A C atom (bonded to 3 H and C; one of 2 alike) of intact adsorbed SiH3(NEt2) on pristine Mo(110) (surface concentration Γ = 0.89 nm⁻²) was studied in PBEsol ΔSCF on r2SCAN+rVV10 geometries (remark: not checked against measurements; at best metastable, as a reacted form is lower; the hole is probably overscreened in this small cell; a charge-transfer final state, so the main line may lie higher), where its core-level C 1s binding-energy shift (relative to C bonded to 3 H and C in gaseous SiH3(NEt2), after adding the adsorbate-free surface's work function) equals -0.54 eV. Within HSE06 ΔSCF on r2SCAN+rVV10 geometries, a C atom (in a molecule with no bond to the surface; bonded to 2 H, O and C; one of 4 alike) of intact adsorbed Si(OEt)4 on trimethylsilylated α-cristobalite SiO<sub>2</sub>(101) (2.4 OSiMe3/nm², 2.4 OH/nm²) (surface concentration Γ = 0.61 nm⁻²) (remark: not checked against measurements; one of several forms of this termination) is found to have a C 1s core-level shift (CLS) vs. gas-phase TEOS C bonded to 2 H, O and C of -0.64 eV. A C atom (bonded to 2 F and C, and to Si of the surface) of intact adsorbed hexafluorobutadiene on beta-Si<sub>3</sub>N<sub>4</sub> (0001) (clean surface) (surface concentration Γ = 0.67 nm⁻²) was studied in PBEsol ΔSCF on r2SCAN+rVV10 geometries (remark: not checked against measurements; the surface is metastable, as it has a lower form; at best metastable, as a reacted form is lower), where its C 1s XPS chemical shift referenced to the C atom bonded to C and 2 F in the free C<sub>4</sub>F<sub>6</sub> molecule equals -1.76 eV. Within PBEsol ΔSCF on r2SCAN+rVV10 geometries, a C atom (bonded to 3 H and N; one of 8 alike) of intact adsorbed Sn(NMe2)4 on hydroxylated (-111) surface of monoclinic ZrO<sub>2</sub> with 4.5 bridging OH groups per nm² (surface concentration Γ = 0.75 nm⁻²) (remark: not checked against measurements; a bond of the surface opens) is found to have a C 1s CLS w.r.t. C coordinated to 3 H and 1 N in a free Sn(NMe2)4 molecule of -1.21 eV. A C atom (in C2H6In; bonded to 3 H and In; one of 2 alike) of the adsorbed product of the step O-H* + InMe3 → O-InMe2* + CH4 on hydroxylated (-111) surface of monoclinic HfO<sub>2</sub> (2.3 terminal OH/nm², 2.3 bridging OH/nm², 2.3 H<sub>2</sub>O/nm²) (surface concentration Γ = 0.76 nm⁻²) was studied in r2SCAN ΔSCF on r2SCAN+rVV10 geometries (remark: not checked against measurements; the product may have lower forms), where its C 1s core-level shift relative to C bonded to 3 H and In in gas-phase InMe3 equals -0.60 eV, its ΔE<sub>IS</sub>(C 1s) relative to C bonded to 3 H and In in gaseous InMe3 equals 0.25 eV and its final-state (screening) part of the C 1s shift relative to C bonded to 3 H and In in gaseous InMe3 equals -0.85 eV. Within RPBE ΔSCF on r2SCAN+rVV10 geometries, a C atom (in CH3; bonded to 3 H, and to 3 Cu of the surface) of the adsorbed product of the step AlMe3 → AlMe2* + Me* on pristine Cu(111) (surface concentration Γ = 1.14 nm⁻²) (remark: not checked against measurements; the product may have lower forms) is found to have a ΔBE(C 1s) vs. C bonded to 3 H and Al in AlMe3(g) (adsorbate-free surface work function added) of -1.13 eV. A C atom (in C7H9; bonded to H and 2 C, and to Ru of the surface; one of 4 alike) of the adsorbed product of the step Ru(EtCp)2 → Ru(EtCp)* + EtCp* on pristine Ru(0001) (surface concentration Γ = 0.99 nm⁻²) was studied in RPBE ΔSCF on r2SCAN+rVV10 geometries (remark: not checked against measurements; the product may have lower forms), where its core-level C 1s binding-energy shift (relative to C bonded to H, 2 C and Ru in gaseous Ru(EtCp)2, the lower in binding energy of 2 such, after adding the adsorbate-free surface's work function) equals -0.80 eV. Within r2SCAN ΔSCF on r2SCAN+rVV10 geometries, a C atom (bonded to 3 H and N, and to Ti of the surface; one of 2 alike) of intact adsorbed Ta(NMe2)5 on bare C54-TiSi2(001) (coverage 0.64 per nm²) (remark: not checked against measurements; the thin slab distorts; the surface is metastable, as it has a lower form; at best metastable, as a reacted form is lower) is found to have a C 1s binding energy plus the adsorbate-free surface's work function, minus the 1s binding energy of C bonded to 3 H and N in gas-phase Ta(NMe2)5 of -1.01 eV, an initial-state part of the C 1s shift (relative to C bonded to 3 H and N in gaseous Ta(NMe2)5, after adding the adsorbate-free surface's work function) of 1.19 eV and a final-state (screening) part of the C 1s shift (relative to C bonded to 3 H and N in gaseous Ta(NMe2)5, after adding the adsorbate-free surface's work function) of -2.20 eV. A C atom (bonded to H and 2 O, and to O of the surface) of intact adsorbed HCOOH on unfunctionalized (0001) face of hexagonal La<sub>2</sub>O<sub>3</sub> (surface concentration Γ = 0.83 nm⁻²) was studied in r2SCAN ΔSCF on r2SCAN+rVV10 geometries (remark: not checked against measurements; at best metastable, as a reacted form is lower; a bond of the surface opens; a little less sure, as it converged slowly), where its C 1s XPS chemical shift with respect to C bound to H and 2 O in gas-phase HCOOH equals -2.58 eV and its screening contribution to the C 1s CLS with respect to C bonded to H and 2 O in HCOOH(g) equals -2.25 eV. Within HSE06 ΔSCF on r2SCAN+rVV10 geometries, a C atom (bonded to 2 H, N and C; one of 4 alike) of intact adsorbed Hf(NEtMe)4 on amorphous InGaZnO<sub>4</sub> with 6.9 OH groups/nm² (surface concentration Γ = 0.43 nm⁻²) (remark: not checked against measurements; one small patch, and a learned potential made the glass; the surface is metastable, as it has a lower form; at best metastable, as a reacted form is lower) is found to have a C 1s binding energy shift relative to C bonded to 2 H, N and C in gas-phase Hf(NEtMe)4 of -0.56 eV. Within PBEsol ΔSCF on r2SCAN+rVV10 geometries, a C atom (in C12H35HfN4; bonded to 3 H and C; one of 4 alike) of reacted Hf(NEtMe)4 (turned into C12H35HfN4 (with H3 from the slab, on O)) on TiN(111), with a full layer of O in the places of the next N, and H on one O in three (coverage 0.62 per nm²) (remark: not checked against measurements; an idealized termination; other products may be lower; the hole is probably overscreened in this small cell) is found to have a core-level C 1s binding-energy shift (relative to C bonded to 3 H and C in gaseous Hf(NEtMe)4, after adding the adsorbate-free surface's work function) of -0.27 eV. Within r2SCAN ΔSCF on r2SCAN+rVV10 geometries, a C atom (in C4F5; bonded to 2 F and C; C-F 1.30 to 1.31 Å, C-C 1.34 Å) of reacted hexafluorobutadiene (split into C4F5 (on Si) and F (on Si)) on F–Si(100)(2×1) with one Si–F bond per dimer atom (surface concentration Γ = 0.85 nm⁻²) (remark: not checked against measurements; other products may be lower; less sure, as electrons probably drifted into a level that the hole pulls down) is found to have a C 1s XPS chemical shift referenced to the C atom bonded to C and 2 F in the free C<sub>4</sub>F<sub>6</sub> molecule of -0.87 eV and a final-state contribution to the C 1s core-level shift relative to C bonded to 2 F and C in gas-phase C<sub>4</sub>F<sub>6</sub> of -2.03 eV.